Calculated properties

Al4NP2As (#160) by MACE-MPA-0 (machine-learned potential) -> formation energy -0.56 eV/atom